Calculated properties

Na2Zr(OH)6 [P-3] / r²SCAN+rVV10 / density 2.82 g/cm³ / energy above competing phases 11 meV/atom / cohesive energy 4.41 eV/atom
InGe2Cl6F [P-6m2] / rev-vdW-DF2 / density 3.08 g/cm³ / energy above competing phases 128 meV/atom
Gd3MgH8 [Pm-3m] / r2SCAN / density 6.08 g/cm³ / energy above competing phases 41 meV/atom / cohesive energy 3.30 eV/atom / states at Fermi level 0.15 per eV per atom
ZrNiSb [P63mc] / r2SCAN / density 8.19 g/cm³ / energy above competing phases 67 meV/atom / cohesive energy 4.96 eV/atom / states at Fermi level 0.39 per eV per atom
TiPtZn2 [Fm-3m] / r²SCAN+rVV10 / density 10.98 g/cm³ / energy above competing phases 80 meV/atom / cohesive energy 4.12 eV/atom / states at Fermi level 0.56 per eV per atom
CeYN2 [I4_1/amd] / r2SCAN / density 6.88 g/cm³ / energy above competing phases 23 meV/atom / cohesive energy 6.22 eV/atom / states at Fermi level 0.57 per eV per atom
NbI3Cl2 [Imm2] / r²SCAN+rVV10 / density 3.97 g/cm³ / energy above competing phases 62 meV/atom / cohesive energy 3.18 eV/atom
Mn2Co3Ge [R-3m] / r2SCAN / density 7.73 g/cm³ / cohesive energy 4.24 eV/atom / states at Fermi level 0.63 per eV per atom
Cs2Na3(CN2)2(N3) [Fmm2] / r2SCAN / density 3.31 g/cm³ / energy above competing phases 53 meV/atom
P2TeO7 [P-1] / r²SCAN+rVV10 / density 4.00 g/cm³ / energy above competing phases -21 meV/atom / cohesive energy 4.91 eV/atom
alpha-calcium borohydride [Fddd] / r2SCAN / density 1.11 g/cm³ / energy above competing phases -115 meV/atom / cohesive energy 3.42 eV/atom [lab value: Ca(BH4)2 (phase not stated): density 1.069 g/cm³]
A-type Pr2O3 [P-3m1] / r2SCAN / density 6.85 g/cm³ / energy above competing phases -445 meV/atom [lab value: density 6.9 g/cm³ (hexagonal, 298 K)]